| Compound | Space group | Theory | Result |
|---|---|---|---|
| FeO8P2Yb | C2/m, #12 | r2SCAN+U | V/N 12 Å³/atom |
| Cu4O(PO4)2 | Pnma | r²SCAN | effective density of states at the valence band edge at 300 K 7.1e+20 cm^-3; separation of the two highest valence bands in the VBM spin channel 0.01 eV; splitting between the highest spin-up and highest spin-down valence states 0.01 eV |
| HgI6Ni2 | P-31m, #162 | r2SCAN+U+rVV10 shifted to the HSE06 gap | static index of refraction (electronic only) 2.45; ε∞ 6.00; index of refraction n for 589 nm light 2.71; Δn (long-wavelength limit) 0.105; birefringence at 589 nm 0.139; direct absorption onset at α = 1 μm⁻¹ 2.41 eV |
| Ca3Pd2Rh | Cmmm, #65 | r²SCAN | heat of formation -0.5 eV atom⁻¹ |
| Cu9Gd2Mn3P7 | P-6, #174 | r²SCAN | reflectance at 450 nm 46 %; reflectance at 550 nm 49 %; reflectance at 633 nm 50 %; reflectance at 650 nm 50 % |
| Cu2Ga8Ir | C2/m, #12 | r²SCAN | Re εr at 633 nm wavelength -8.2; imaginary relative permittivity (2nk) at 633 nm 29 |
| TaSbS4 | P2/m | r2SCAN+rVV10 | interband ε2 at 3 eV 5.0; interband ε2 at 5 eV 11 |
| Al6Cu5Ni | Cmmm, #65 | r²SCAN | plasma frequency ωp 5.77 eV; Fermi velocity vF (rms) 9.00 ×10⁵ m/s; figure of merit ρ0λ 14.6 ×10⁻¹⁶ Ω m²; lowest plasma frequency ωp 5.67 eV; ħω_p (max) 5.86 eV; ρλ along the most favorable axis 14.2 ×10⁻¹⁶ Ω m² |
| P4Rb5 | C2/m, #12 | r2SCAN+rVV10 | conduction-band effective mass 1.80 m_e |
| Mg2TiZr2 | I4/mmm, #139 | r²SCAN | dNN(Zr–Ti) 3.01 Å; dNN(Mg–Mg) 3.05 Å |
| Rh5Zn2SnB2 | P4/mbm | r²SCAN | Bader partial charge averaged over Rh sites -0.44 e; Bader partial charge averaged over Zn sites 0.67 e; Bader partial charge averaged over Sn sites 0.65 e; Bader partial charge averaged over B sites 0.09 e |
| MnNiSe3Sn | P2_1/m, #11 | r2SCAN+rVV10 | plasma frequency ωp 1.95 eV; Fermi velocity vF (rms) 3.03 ×10⁵ m/s; figure of merit ρ0λ 44.1 ×10⁻¹⁶ Ω m²; lowest plasma frequency ωp 1.13 eV; ħω_p (max) 2.95 eV; ρλ along the most favorable axis 20.0 ×10⁻¹⁶ Ω m² |
| Ga8PdZr2 | P4/mmm, #123 | r²SCAN | mean Bader atomic volume of zirconium 15.0 Å3; mean Bader atomic volume of palladium 18.8 Å3; mean Bader atomic volume of gallium 17.5 Å3 |
| PtS | P42/mmc | r2SCAN shifted to the HSE06 gap | ordinary index no at 589 nm (E ⊥ c) 3.44; index of refraction along c at a wavelength of 589 nm 4.33 |
| C6H2O2F4 | P21/c | r2SCAN+rVV10 | C11 37.9 GPa; C12 15.2 GPa; C13 25.8 GPa; C22 19.9 GPa; C23 15.9 GPa; C33 27.5 GPa |
| LaCoNi | P-6m2 | r²SCAN | dNN(Co–Ni) 2.34 Å; dNN(La–Co) 3.11 Å |